DFT results

According to optB88-vdW, monoclinic C₄NbSi₃ (Pm) has an electronic DOS in a window of about ±0.4 eV centered on the Fermi energy of 0.212 states/eV per atom.
According to GFN1-xTB (tight binding), In substituting for Ge (InGe) (site 7 of 10) in orthorhombic CGe₅Si (Imm2) (10% In substitution) has an electronic DOS in a window of about ±0.4 eV centered on the Fermi energy of 0.174 states/eV per atom.
According to HSE06+D3(BJ), a neutral Se vacancy in NbSiSe (P4/nmm) (48-atom cell) has an electronic DOS in a window of about ±0.4 eV centered on the Fermi energy of 0.335 states/eV per atom.
According to r²SCAN+SOC, tetragonal Al₇AuLa₂ (P4mm) has an electronic DOS in a window of about ±0.4 eV centered on the Fermi energy of 0.347 states/eV per atom.
At the rev-vdW-DF2 level, monoclinic Al₃FeI₄Y₄ (Cm) shows an electronic DOS in a window of about ±0.4 eV centered on the Fermi energy of 0.575 states/eV per atom, a spin polarization around the Fermi energy of -4.88 %, a largest local spin magnetic moment μ_spin of 0.548 μB and a ΔE_mix vs. P3̄m1 YAlI and P3̄m1 YFeI of 36.99 meV/atom.
At the rVV10 level, a neutral Ta antisite on the W site (TaW) in rhombohedral S₄TaW (R3m) (24-atom simulation cell) shows an electronic DOS in a window of about ±0.4 eV centered on the Fermi energy of 0.474 states/eV per atom.
At the HSE06 level, a neutral N-site vacancy (VN) (site 2 of 3) in monoclinic N₅Ti₆ (C2/m) (33-atom simulation cell) shows an electronic DOS in a window of about ±0.4 eV centered on the Fermi energy of 0.350 states/eV per atom.
According to r²SCAN-L, a neutral Ge-site vacancy (VGe) (10-fold site) in orthorhombic ordered Ta₅Ge₂.₅Si₀.₅ (F222) (32-atom simulation cell) has an electronic DOS in a window of about ±0.4 eV centered on the Fermi energy of 0.351 states/eV per atom.
According to GGA-PBEsol, Ti substituting for Ta (TiTa) (site 3 of 3) in monoclinic C₆HfTa₅ (C2/m) (site fraction 1/15) has an electronic DOS in a window of about ±0.4 eV centered on the Fermi energy of 0.280 states/eV per atom.
According to GGA-PBEsol, the neutral C interstitial (Cᵢ) in tetragonal CoCr₈ (I4/mmm) (27-atom simulation cell) has an electronic DOS in a window of about ±0.4 eV centered on the Fermi energy of 1.038 states/eV per atom, a spin polarization around the Fermi energy of 0.73 % and a largest local spin magnetic moment μ_spin of 1.019 μB.
At the HSE06 level, Ti2AgAl5 (P4/mmm) shows an electronic DOS in a window of about ±0.4 eV centered on the Fermi energy of 0.308 states/eV per atom.
At the optB88-vdW level, Ge substituting for Ti (GeTi) in Cr3Si-type PtTi₃ (site fraction 1/24) shows an electronic DOS in a window of about ±0.4 eV centered on the Fermi energy of 1.165 states/eV per atom.
According to GGA-PBEsol, monoclinic C₃Hf₆N₄Zr (C2/m) has an electronic DOS in a window of about ±0.4 eV centered on the Fermi energy of 0.207 states/eV per atom.
According to GGA-PBEsol, a neutral Ir-site vacancy (VIr) (next to 8 Ir and 4 Ni) in tetragonal Ir₃Ni₄ (I4/mmm) (35-atom simulation cell) (remark: doubtful: the average over energy may be far from the value at the Fermi level itself, and can even change the other way) has an electronic DOS in a window of about ±0.4 eV centered on the Fermi energy of 1.583 states/eV per atom.
At the optB86b-vdW level, Au substituting for Mn (AuMn) in cubic AlMn (Pm3̄m) (site fraction 1/16) shows an electronic DOS in a window of about ±0.4 eV centered on the Fermi energy of 1.127 states/eV per atom and a spin polarization around the Fermi energy of -50.44 %.
According to HSE06, tetragonal Au₂BaGa₂ (I4/mmm) has an electronic DOS in a window of about ±0.4 eV centered on the Fermi energy of 0.452 states/eV per atom.